Computed values

compound	method	remark	result
film of F-43m CdTe (110) on Fm-3m NaCl (100)	r²SCAN+rVV10	-	work of separation W_sep 0.167 J m-2; shortest distance across the interface 3.25 Å; interfacial dipole shift 0.102 eV
ScAs contact to AlP (110)	r²SCAN with HSE06 band edges	this method failed a lab check: a barrier's change between two contacts on one III–V crystal; this method failed a lab check: a barrier's change between two nitrides or other such compounds on Si or Ge	n-type Schottky barrier height 0.965 eV; p-type Schottky barrier height 1.29 eV